Simulation summary

We ran MACE-MPA-0+D3(BJ) (machine-learned potential) on LiTlCl4 (space group C2/m) and found that its bulk elastic modulus is 15 GPa.
We ran PET-MAD-S 1.6 (machine-learned potential) on monoclinic TiTa2Si5Ge (space group C2) and found that its bulk elastic modulus is 151 GPa.
We ran PET-OMat-S (machine-learned potential) on monoclinic YScSi3Ge3 (space group C2/m) and found that its bulk elastic modulus is 79 GPa.
When rhombohedral MgB2GeO6 (space group R-3) is calculated with SevenNet-l3i5 (machine-learned potential), the bulk elastic modulus is 148 GPa.
When monoclinic Ti2Ta2C3 (space group C2/m) is calculated with PBEsol, the bulk elastic modulus is 236 GPa.
We ran SevenNet-l3i5 (machine-learned potential) on CsK2CdF5 (space group Immm) and found that its bulk elastic modulus is 32 GPa.
When Ir4Bi3AsS4 (space group R3) is calculated with HSE06, the bulk elastic modulus is 151 GPa.
When orthorhombic NbV2W9 (space group Immm) is calculated with r²SCAN, the bulk elastic modulus is 287 GPa.